DFT results

LaAuZn$_{2}$Al (space group Imm2, orthorhombic)
functional: r2SCAN meta-GGA
heat of formation: -0.58 eV atom⁻¹

Sb$_{2}$(SO$_{4}$)$_{3}$ (space group P2$_{1}$/c, monoclinic)
functional: r2SCAN meta-GGA
heat of formation: -1.38 eV atom⁻¹
experimental value: formation enthalpy = -574.2 kcal/mol (298 K)

YMg$_{10}$Ag$_{2}$ (space group Fmmm, orthorhombic)
functional: r2SCAN meta-GGA
heat of formation: -0.10 eV atom⁻¹

Zn$_{2}$SnAs$_{3}$ (space group Cc, monoclinic)
functional: r2SCAN+rVV10
heat of formation: -0.17 eV atom⁻¹

Cu$_{5}$Al$_{2}$Si (space group Pbam, orthorhombic)
functional: r2SCAN meta-GGA
heat of formation: -0.12 eV atom⁻¹

Ce2Br2Cl3 (space group C2/m)
functional: r2SCAN+U
heat of formation: -2.46 eV atom⁻¹

K$_{2}$Se$_{5}$ (space group C2/m, monoclinic)
functional: r2SCAN+rVV10
heat of formation: -0.70 eV atom⁻¹

Cs₃Sr₂CeSe₆ (space group C2/m)
functional: r2SCAN+rVV10
heat of formation: -1.77 eV atom⁻¹